At the r2SCAN level, ZrSnSiGeO7 (#1) shows a cell volume per atom of 13.2 Å³/atom.